Simulation summary

| Compound | Functional | Remark | log10 of the pseudo-first-order rate constant in s⁻¹ at 100 Pa of co-reactant and 200 °C | log10 of the pseudo-first-order rate constant in s⁻¹ at 100 Pa of co-reactant and 300 °C | log10 of the pseudo-first-order rate constant in s⁻¹ at 100 Pa of co-reactant and 400 °C |
|---|---|---|---|---|---|
| the gas-phase reaction MnCp2 + HF → MnCpF + CpH | transition-state theory on r²SCAN-D4//PBE0-D3(BJ) | not checked against measurements; the saddle lies below the separated products; a ground state's spin is unsure; the reactants first form a complex; the barrier from the reactants' complex may be much higher | 5.0 | 4.5 | 4.2 |